First-principles data

orthorhombic Ba11InSb2As7 [Iba2]
functional: Boltzmann equation in r²SCAN+rVV10
coherence fraction κC/(κP + κC) at 300 K in vdW-corrected r2SCAN: 49 %
mean relative phonon linewidth at 300 K (dispersion-corrected r2SCAN): 4.0 %

orthorhombic Ag2Ti2VO6(PO4) [Pna21]
functional: Boltzmann equation in r²SCAN+rVV10
coherence fraction κC/(κP + κC) at 300 K in vdW-corrected r2SCAN: 77 %
anisotropy factor κ_lat(max)/κ_lat(min) at T = 300 K from the BTE with the r2SCAN meta-GGA: 1.14
κ_lat along the lowest-conductivity axis (T = 300 K, BTE, r²SCAN): 0.85 W/m-K
mean relative phonon linewidth at 300 K (dispersion-corrected r2SCAN): 6.9 %
average lattice thermal conductivity at 300 K from the Boltzmann transport equation with r2SCAN: 0.92 W/m-K

monoclinic Mg2Sn2AsP3 [C2]
functional: Boltzmann equation in r²SCAN+rVV10
coherence fraction κC/(κP + κC) at 300 K in vdW-corrected r2SCAN: 1.00 %
anisotropy factor κ_lat(max)/κ_lat(min) at T = 300 K from the BTE with the r2SCAN meta-GGA: 1.26
κ_lat along the lowest-conductivity axis (T = 300 K, BTE, r²SCAN): 12.76 W/m-K
mean relative phonon linewidth at 300 K (dispersion-corrected r2SCAN): 0.8 %
average lattice thermal conductivity at 300 K from the Boltzmann transport equation with r2SCAN: 14.25 W/m-K